wurtzite GaN [P6_3mc], Re substitutional on Ga (Re_{Ga}), charge +1, spin 1/2, about Cs symmetry, nucleus: Ga with 4 N at 1.93 to 1.98 Å, 3.25 Å from the atom with the most spin, mean of 2 alike; r²SCAN on HSE06 geometries (remark: the isotropic part lacks core polarization; in a test radical the isotropic part was over 25% off the all-electron value); isotropic hf interaction constant a of ⁶⁹Ga -6.76 MHz; anisotropic part (A∥ − a_iso)/2 of the ⁶⁹Ga hyperfine interaction -0.43 MHz
beta-Ga2O3 [C2/m], Zn-Zn pair (Zn_{Ga}–Zn_{Ga}), charge -1, spin 1/2, on the Ga site with 4 O at a mean 1.84 Å and the Ga site with 4 O at a mean 1.84 Å, about Cs symmetry, nucleus: Ga with 6 O at 1.89 to 2.11 Å, 3.54 Å from the atom with the most spin; r²SCAN on HSE06 geometries (remark: the isotropic part lacks core polarization; in a test radical the isotropic part was over 25% off the all-electron value); isotropic hf interaction constant a of ⁶⁹Ga -6.39 MHz; anisotropic part (A∥ − a_iso)/2 of the ⁶⁹Ga hyperfine interaction 0.44 MHz